DFT results

formula & system & theory & remark & minimum energy thermochemically required for the reaction at 0 K [eV] \\
\hline
electron-attachment-induced cleavage of vapor-phase IrO2H2 into neutral Ir(O)H2 and the atomic oxygen anion & - & r2SCAN-D4//ωB97X-D3(BJ) & not checked against measurements & 3.73 \\
electron-attachment-induced cleavage of vapor-phase SnOCl into neutral SnCl and the atomic oxygen anion & - & ωB97M-V//ωB97X-D3(BJ) & not checked against measurements & 1.90 \\
gas-phase ion-pair dissociation e⁻ + SnH3F → SnH3⁺ + F⁻ + e⁻ & - & PBE0-D3(BJ)//ωB97X-D3(BJ) & not checked against measurements & 9.28 \\
the gas-phase ion-pair formation e⁻ + TeO2F → TeO2⁺ + F⁻ + e⁻ & - & PBE0-D3(BJ)//ωB97X-D3(BJ) & not checked against measurements & 9.99 \\
dissociative (e,2e) reaction of gas-phase CoHCl leading to neutral CoCl and the H⁺ ion & - & ωB97M-V//ωB97X-D3(BJ) & not checked against measurements; unsure, as CCSD(T) disagrees & 16.05 \\
the gas-phase dissociative electron attachment e⁻ + MoH2F3 → MoH2F2⁻ + F & - & r2SCAN-D4//ωB97X-D3(BJ) & not checked against measurements; a ground state's spin is unsure & 3.21 \\
dipolar dissociation (DD) channel e⁻ + TiCl(OH) → [OH]⁻ + [TiCl]⁺ + e⁻ (gas phase) & - & CCSD(T)//ωB97X-D3(BJ) & not checked against measurements & 10.71 \\
the gas-phase dissociative electron attachment e⁻ + HfCp2H → HfCpH⁻ + Cp & - & B2GP-PLYP-D3(BJ)//ωB97X-D3(BJ) & not checked against measurements; spin-contaminated & 4.77 \\
dissociative ionization of gas-phase MoCl3 by electron impact to give MoCl2⁺ + Cl + 2e⁻ & - & CCSD(T)//ωB97X-D3(BJ) & not checked against measurements & 12.55 \\
electron-attachment-induced cleavage of vapor-phase SiHClI2 into neutral SiClI2 and the atomic hydrogen anion & - & B2GP-PLYP-D3(BJ)//ωB97X-D3(BJ) & not checked against measurements & 3.01 \\
gas-phase dissociative ionization e⁻ + AsMe2Ph → AsMePh + CH3⁺ + 2 e⁻ & - & r2SCAN-D4//ωB97X-D3(BJ) & not checked against measurements & 12.53 \\
dissociative electron attachment to gas-phase BCl2(NH2) producing BCl2⁻ and NH2 & - & CCSD(T)//ωB97X-D3(BJ) & not checked against measurements & 4.32 \\
the gas-phase dissociative electron attachment e⁻ + AlF(NH2)2 → Al(NH2)2⁻ + F & - & CCSD(T)//ωB97X-D3(BJ) & not checked against measurements & 5.83 \\
gas-phase ion-pair dissociation e⁻ + AlCl2(PH3) → AlCl(PH3)⁺ + Cl⁻ + e⁻ & - & ωB97M-V//ωB97X-D3(BJ) & not checked against measurements & 7.36 \\
gas-phase DEA reaction RuOCl4 + e⁻ → RuOCl3⁻ + Cl & - & r2SCAN-D4//ωB97X-D3(BJ) & not checked against measurements & -1.70 \\
process CuO(g) + e⁻ → Cu⁺(g) + O(g) + 2e⁻ & - & ωB97M-V//ωB97X-D3(BJ) & not checked against measurements & 10.54 \\
process InO(g) + e⁻ → In⁺(g) + O(g) + 2e⁻ & - & ωB97M-V//ωB97X-D3(BJ) & not checked against measurements & 9.12 \\
dissociative (e,2e) reaction of gas-phase CH2Cl2 leading to neutral CH2Cl and the Cl⁺ ion & - & B2GP-PLYP-D3(BJ)//ωB97X-D3(BJ) & this method's mean absolute error is over its lab check's limit & 16.13 \\
the gas-phase dissociative electron attachment e⁻ + (SiMe2OMe)2O → CH3OSi(CH3)2OSi(CH3)2OCH2 + H⁻ & parent molecule: 1,3-dimethoxytetramethyldisiloxane & B2GP-PLYP-D3(BJ)//ωB97X-D3(BJ) & not checked against measurements & 3.48 \\
gas-phase DEA reaction HfCl2(OH) + e⁻ → HfCl(OH)⁻ + Cl & - & r2SCAN-D4//ωB97X-D3(BJ) & not checked against measurements & 4.66 \\
dissociative (e,2e) reaction of gas-phase CH3CHFCH3 leading to neutral CH3CHFCH2 and the H⁺ ion & parent molecule: 2-fluoropropane & B2GP-PLYP-D3(BJ)//ωB97X-D3(BJ) & this method's mean absolute error is over its lab check's limit & 17.86 \\
electron-attachment-induced cleavage of vapor-phase SiH2FBr into neutral SiH2Br and the atomic fluorine anion & - & B2GP-PLYP-D3(BJ)//ωB97X-D3(BJ) & not checked against measurements & 3.11 \\
the gas-phase dissociative ionization e⁻ + W(CO)(N2) → W(N2)⁺ + CO + 2 e⁻ & - & PBE0-D3(BJ)//ωB97X-D3(BJ) & not checked against measurements; a ground state's spin is unsure & 8.72 \\
the gas-phase dissociative electron attachment e⁻ + SiHFClI → SiHFCl⁻ + I & - & B2GP-PLYP-D3(BJ)//ωB97X-D3(BJ) & not checked against measurements & 1.26 \\
gas-phase dissociative ionization e⁻ + dmp → (CH3)2NCH2CH2 + CH2⁺ + 2 e⁻ & parent molecule: 3-dimethylaminopropyl radical & B2GP-PLYP-D3(BJ)//ωB97X-D3(BJ) & not checked against measurements & 14.39 \\
dissociative ionization of gas-phase H2CS by electron impact to give HCS⁺ + H + 2e⁻ & - & ωB97M-V//ωB97X-D3(BJ) & not checked against measurements & 11.49 \\
the gas-phase dissociative ionization e⁻ + WF3Cl2 → WF2Cl2⁺ + F + 2 e⁻ & - & ωB97M-V//ωB97X-D3(BJ) & not checked against measurements & 13.06 \\
gas-phase EI fragmentation CF3CF=CHF + e⁻ → [F]⁺ + CF3CCHF + 2e⁻ & parent molecule: (Z)-1,2,3,3,3-pentafluoropropene & ωB97M-V//ωB97X-D3(BJ) & - & 22.70 \\
dissociative ionization of gas-phase GeHCl2 by electron impact to give GeCl2⁺ + H + 2e⁻ & - & B2GP-PLYP-D3(BJ)//ωB97X-D3(BJ) & not checked against measurements & 11.32 \\
the gas-phase dissociative ionization e⁻ + SeO(OH)2 → Se(OH)2⁺ + O + 2 e⁻ & - & ωB97M-V//ωB97X-D3(BJ) & not checked against measurements & 12.78 \\
gas-phase ion-pair dissociation e⁻ + Zn(SiCl3)Cl → Zn(SiCl3)⁺ + Cl⁻ + e⁻ & - & r2SCAN-D4//ωB97X-D3(BJ) & not checked against measurements & 8.26 \\
the gas-phase dissociative ionization e⁻ + W(CO)4(NCMe) → W(CO)4⁺ + MeCN + 2 e⁻ & NCMe: acetonitrile & r2SCAN-D4//ωB97X-D3(BJ) & not checked against measurements & 10.07 \\